Calculated properties

At the DFT (r2SCAN) level, monoclinic Cu3V4S8 (No. 8) shows a mass per unit volume of 4.25 g/cm3.
At the DFT (r2SCAN) level, tetragonal Ta2Nb5Ir (No. 139) (remark: metallic, and in good metals electrons carry most of the heat) shows a ratio of bulk modulus to shear modulus of 2.64, a longitudinal acoustic velocity of 5.09 km s⁻¹, a transverse sound velocity of 2.55 km s⁻¹, an average sound velocity of 2.86 km s⁻¹, a Debye temp. of 329 K and a glass limit of κ_lat of 0.85 W/m·K.